First-principles data

DFT (PBEsol) gives CsNiI3 (space group P63/mmc) a me* of 1.19 mₑ.
DFT (r2SCAN) predicts that tetragonal CrVO4 (space group P-421m, #113) (+2.4% isotropic strain within the (100) plane) has a net magnetic moment μ of 0.50 μB per atom.